Formula & System & Method & Remark & Result \\
\hline
V3Rh/GaN (0001) & - & r²SCAN with HSE06 band edges & this method failed its lab check & electron injection barrier 0.09 eV; hole injection barrier 3.07 eV \\
interface of Sr0.5Ca0.5HfO3 with Sr0.5Pb0.5HfO3, (001) orientation, at the in-plane lattice constant of KNbO3 & - & a dielectric-dependent hybrid + SOC & this method failed a lab check: barrier for electrons & E_c(second layer) - E_c(first layer) -1.451 eV \\
Si-for-Ga substitution at the TiN(111)/GaN(10-10) interface & 3.03×10¹⁴ cm⁻² & r2SCAN & another sort of site lies lower; a lone dopant may differ; an idealized interface; this method failed its lab check on Si and Ge & electron barrier change due to interface doping, Φ_Bn(doped) − Φ_Bn(clean) -0.26 eV \\
GeTe (11-20) [R3m] on ZnGeP2 (110) [I-42d] & - & r²SCAN+rVV10 & - & work of separation per unit area 0.69 J/m²; shortest interfacial contact distance 2.41 Å; interface dipole -0.25 eV \\
monolayer GeS on In(101) & - & r²SCAN+rVV10 & - & rigid work of separation 0.490 J/m²; height of the monolayer above the substrate surface 3.059 Å; work function Φ of the contact 3.949 eV; vacuum level shift on adding the 2D layer 0.187 eV \\
Au/diamond (111) & - & r2SCAN & - & interfacial energy σ 4.57 J/m² \\
Hf3Si2/Si (001), with segregated Al & - & r2SCAN & - & interfacial energy σ 1.09 J/m² \\
Os/ZnSe (110) & - & r²SCAN with HSE06 band edges & this method failed a lab check: a barrier's change between two contacts on one III–V crystal; this method failed a lab check: a barrier's change between two nitrides or other such compounds on Si or Ge & electron injection barrier 0.80 eV; hole injection barrier 1.49 eV \\